[PET-OMAD, anharmonic (SCPH), static frequency at 300 K (on a structure that the potential relaxed and DFT didn't)] PbAgI3 (space group R3c), temperature: 300: static frequency of the lowest optical mode at Γ at 300 K by SCPH in a learned potential = 20 cm⁻¹
[r²SCAN+rVV10] TlScTe2 (space group I4/mcm): density = 6.27 g/cm³, energy above competing phases = 173 meV/atom, cohesive energy = 3.80 eV/atom
[vdW-DF-cx] Be2LiH3I2 (space group P321): net moment = 0.00 μB per atom
[r2SCAN meta-GGA] bismuth oxide iodide (space group I4/mmm): electronic permittivity = 5.94
[DFT (PBEsol)] In2Sr (space group P6_3/mmc): resistivity at 300 K = 31.8 μΩ cm
[r2SCAN meta-GGA] La2BaS4 (space group I-42d): calculated band gap = 2.49 eV
[r2SCAN meta-GGA] Zn4TaHf (space group P-6m2) (remark: the magnetic order is undecided): net moment = 0.00 μB per atom
[Boltzmann equation in PET-MAD, on a structure that the potential relaxed and DFT didn't] GaCoO3 (space group R-3), temperature: 300: mean lattice thermal conductivity at 300 K by the Boltzmann equation in a learned potential = 20.26 W/(m K), lattice thermal conductivity in its best direction at 300 K by the Boltzmann equation in a learned potential = 20.57 W/(m K), lattice thermal conductivity in its worst direction at 300 K by the Boltzmann equation in a learned potential = 20.11 W/(m K), ratio of the best direction's lattice thermal conductivity to the worst's at 300 K by the Boltzmann equation in a learned potential = 1.02, mean lattice thermal conductivity with one isotope of each element at 300 K by the Boltzmann equation in a learned potential = 20.44 W/(m K), mean width of the phonons, as a share of their frequency, at 300 K by the Boltzmann equation in a learned potential = 1.0 %
[r²SCAN+rVV10] Ga2CaTe4 (space group P-42m): volume = 36.1 Å³ per atom
[r²SCAN+rVV10] potassium tetraperoxoniobate (space group I-42m): net moment = 0.00 μB per atom
[r²SCAN+rVV10] PaScRa2O6 (space group Fm-3m): volume = 15.9 Å³ per atom
[linear response in PBEsol] PtCu2Be3 (space group R3m): electron-phonon coupling λ = 0.45
[HSE06 hybrid DFT] CaOHF (space group Pmn2_1): calculated band gap = 6.92 eV
[HSE06 hybrid DFT] TaTl3S4 (space group I-43m): calculated band gap = 3.29 eV [experiment: optical gap = 2.6 eV (optical transmittance edge)]
[r²SCAN, for one domain at 0 K] NbAgK2O4 (space group Amm2): size of the longitudinal piezoelectric coefficient d along c = 21.3 pC/N
[DFT (PBEsol)] Mo2SrN2 (space group R-3m): energy of formation = -0.51 eV per atom